First-principles data

At the r2SCAN0 level, SrGaScS₄ (strontium gallium scandium sulfide) (space group P4/nbm) shows a calculated minimum direct band gap of 4.754 eV.
At the CAM-B3LYP level, Mg3Zn2S3Se2 (space group R3m) (at 3 GPa) shows a calculated minimum direct band gap of 6.016 eV.